Within DFT-r2SCAN, ZrPd2Pt (space group Cmcm) is found to have a real part of the dielectric constant at a wavelength of 633 nm of 22 and a dielectric loss factor ε″ at 633 nm wavelength of 27.
Within DFT-HSE06, F12Li3Mg4Na (space group Im-3, no. 204) is found to have a calculated electronic band gap of 9.64 eV.
C18H7F5 (space group C2/c) was studied in DFT-HSE06, where its calculated direct gap Eg^dir equals 2.54 eV and its bandgap calculated with spin–orbit coupling (SOC) equals 2.50 eV.
Ba2CaGa2O6 (space group I4/mmm, no. 139) was studied in r2SCAN shifted to the HSE06 gap, where its refractive index for 589 nm light polarised normal to the c axis equals 2.02 and its nc(589 nm) equals 1.96.
Within DFT-r2SCAN, copper palladium nitride (PdCu3N) (space group Pm-3m, no. 221) is found to have a calculated electronic band gap of 0.00 eV.
FeGa2Zr6 (space group P-62m, no. 189) was studied in DFT-r2SCAN, where its minimum Zr–Fe interatomic distance equals 2.58 Å and its minimum Zr–Ga interatomic distance equals 2.92 Å.
Within r2SCAN shifted to the HSE06 gap, N2PaTeY (space group I4mm, no. 107) is found to have a calculated absorption onset relative to the band gap of 0.29 eV, an energy at which direct absorption first reaches 10 per micrometre of 2.50 eV, an α at 589 nm (direct transitions only) of 0.00 per μm and an ideal PCE at 0.5 μm absorber thickness (direct transitions only) of 15.5 %.
CaMnO8Se2 (space group R-3, no. 148) was studied in r2SCAN+U, where its energy above the convex hull equals 125 meV atom⁻¹ and its volumetric mass density equals 4.18 g/cm³.
Within DFT-r2SCAN, Pt2Si2Tm (space group I4/mmm, no. 139) is found to have a bare conduction-electron plasma energy Ep of 5.19 eV, a lowest of the three principal unscreened plasma energies of 4.80 eV, an energy of the lowest plasmon mode of 17.02 eV, a LSPR quality factor −ε′/ε″ (λ = 633 nm) of 0.29, an opaque-surface solar absorptance α_sol of 41 % and a visible light transmittance of a 10 nm film of 34 %.
Within r2SCAN+U, Ni2Ti3V(PO4)6 (space group P1) is found to have a B/G of 2.59, a vl of 8.04 km s⁻¹, a S-wave velocity VS of 4.06 km s⁻¹, a vm of 4.55 km s⁻¹, a Debye temperature of 591 K and a minimum lattice contribution to the thermal conductivity of 1.7 W m⁻¹ K⁻¹.
AlBaCu2 (space group P6_3/mmc, no. 194) was studied in DFT-r2SCAN, where its reflectivity (450 nm) equals 39 %, its reflectivity (550 nm) equals 62 %, its reflectivity (633 nm) equals 68 % and its reflectivity (650 nm) equals 68 %.
Co5Mn2Ti (space group I4/mmm, no. 139) was studied in DFT-r2SCAN, where its bare conduction-electron plasma energy Ep equals 3.30 eV, its lowest of the three principal unscreened plasma energies equals 2.09 eV, its energy of the lowest plasmon mode equals 15.34 eV, its opaque-surface solar absorptance α_sol equals 42 %, its visible light transmittance of a 10 nm film equals 20 % and its energy width ΔE of the hyperbolic window equals 0.00 eV.
Within DFT-HSE06, LaAgCdAs2 (space group P3m1) is found to have a calculated direct gap Eg^dir of 1.04 eV and a bandgap calculated with spin–orbit coupling (SOC) of 0.97 eV.
Within DFT-r2SCAN, C12A7 (Ca12Al14O33) (space group I-4, no. 82) is found to have a G of 53.8 GPa, a Young's modulus (Y) of 138 GPa, a Poisson's ratio of 0.28, a volumetric mass density of 2.69 g/cm³, a bulk modulus of 105 GPa and a Ranganathan–Ostoja-Starzewski anisotropy index of 0.03. Experimentally, Ca12Al14O33 (cubic, I-43d) has a density of 2.69 g/cm³ (may contain some hydroxyl).
Within DFT-r2SCAN, Al2MgO16Si6 (space group P1, no. 1) is found to have an electron effective mass m* of 0.56 m_0.
Within DFT-HSE06, AmBrF (space group P4/nmm) is found to have a calculated direct gap Eg^dir of 2.51 eV.
Within r2SCAN+rVV10, CsHPd (space group Cmcm, no. 63) is found to have an a-axis electron effective mass of 0.60 m_0, a me* along b of 0.64 m_0 and an effective mass of electrons along the crystallographic c axis of 2.3 m_0.
Sc4Pd4Pt5 (space group I4/m) was studied in DFT-r2SCAN, where its ε2 at 0.5 eV excluding the intraband (Drude) term equals 64, its ε2 at 0.75 eV excluding the intraband (Drude) term equals 43, its ε2 at 1 eV excluding the intraband (Drude) term equals 32, its ε2 at 1.25 eV excluding the intraband (Drude) term equals 25, its ε2 at 1.5 eV excluding the intraband (Drude) term equals 25 and its ε2 at 2 eV excluding the intraband (Drude) term equals 21.
CrCo4Al5 (space group P4/mmm) was studied in DFT-r2SCAN, where its plasma energy equals 2.92 eV, its √⟨v_F²⟩ equals 4.07 ×10⁵ m/s, its bulk resistivity × electron mean free path equals 24.7 ×10⁻¹⁶ Ω m², its ħω_p,min equals 2.11 eV, its largest principal plasma frequency equals 3.25 eV and its resistivity × MFP along the best axis equals 20.0 ×10⁻¹⁶ Ω m².
CoMn3 (space group P4/mmm, no. 123) was studied in DFT-r2SCAN, where its reflectivity (450 nm) equals 57 %, its reflectivity (550 nm) equals 54 %, its reflectivity (633 nm) equals 53 % and its reflectivity (650 nm) equals 52 %.
Within DFT-r2SCAN, NbNi14Al (space group P4/mmm) is found to have an EFG tensor eigenvalue Vzz for Nb of -2.81 ×10²¹ V/m², an EFG asymmetry parameter η at the Nb site of 0.00, a size of the Nb NMR quadrupolar coupling CQ of 21.8 MHz, a highest-frequency Nb NQR line of 3.63 MHz, an EFG tensor eigenvalue Vzz for Al of -0.08 ×10²¹ V/m² and an EFG asymmetry parameter η at the Al site of 0.00.
PdSn2Y (space group P4/nmm, no. 129) was studied in DFT-r2SCAN, where its g(EF) equals 0.29 per eV per atom.
NpRb2S3 (space group C2/m, no. 12) was studied in r2SCAN+rVV10, where its Np-projected spin moment magnitude from a calculation with spin-orbit coupling equals 2.80 μB.
Within DFT-r2SCAN, IrLaZn2 (space group R3m, no. 160) is found to have a DOS(EF) (with SOC) of 0.61 per eV per atom and an atomization energy per atom with SOC of 3.78 eV atom⁻¹.
C2H6Cd3I6N2O2 (space group Pnnm, no. 58) was studied in r2SCAN+rVV10, where its effective mass of electrons along the crystallographic c axis equals 0.83 m_0 and its a-axis electron effective mass equals 2.2 m_0.
Fe2GaNi9 (space group P4/mmm, no. 123) was studied in DFT-r2SCAN, where its G equals 103 GPa, its Young's modulus (Y) equals 266 GPa, its Poisson's ratio equals 0.29, its volumetric mass density equals 8.99 g/cm³, its bulk modulus equals 208 GPa and its Ranganathan–Ostoja-Starzewski anisotropy index equals 0.86.
Within r2SCAN+rVV10 shifted to the HSE06 gap, BiK2Li4Sb (space group Pmm2, no. 25) is found to have a refractive index na at 589 nm of 3.03, a refractive index along the b axis at 589 nm of 3.13 and a nc(589 nm) of 3.45.
Within r2SCAN+rVV10, C26H14Cl2N2O4 (space group P-1, no. 2) is found to have a valence-band separation Ev1 − Ev2 of 0.79 eV.
Within r2SCAN+rVV10, AlSe (space group R-3m) is found to have an electron DOS mass mde of 1.1 m_0, an effective density of states in the conduction band at 300 K of 2.7e+19 cm⁻³, an energy separation to the next conduction band of 1.15 eV, a hole effective mass of 0.54 m_0, a DOS effective mass m*_DOS (holes) of 1.4 m_0 and a Nv at 300 K of 4.1e+19 cm⁻³.
Within DFT-r2SCAN, K2UO4 (space group Pbam) is found to have a calculated electronic band gap of 2.27 eV.
Within r2SCAN+rVV10, Cl4H2 (space group Cm, no. 8) is found to have an electron effective mass m* along a direction tilted 22° from the reciprocal axis a* of 5.2 m_0, a me* along b of 6.1 m_0 and a conduction-band effective mass at 5° from [10−1] of 8.9 m_0.
Within DFT-r2SCAN, LiHC2O2 (space group P-1) is found to have an electron DOS mass mde of 6.4 m_0, an effective density of states in the conduction band at 300 K of 4.1e+20 cm⁻³, an energy separation to the next conduction band of 2.84 eV, a hole effective mass of 4.9 m_0, a DOS effective mass m*_DOS (holes) of 9.2 m_0 and a Nv at 300 K of 7e+20 cm⁻³.